When CPbSc$_{3}$ (Pm$\bar{3}$m) is calculated with DFT (PBE), the cell length a is 4.560 angstrom, the crystal density is 6.199 g cm⁻³, the average distance from each atom to its closest neighbor is 2.469 angstrom, the shortest Sc nearest-neighbour distance is 2.280 angstrom and the longest center-to-vertex distance in the Sc coordination polyhedron is 2.280 angstrom. Measurements on CPbSc3 (Pm-3m) find a = 4.528 Å (cubic antiperovskite).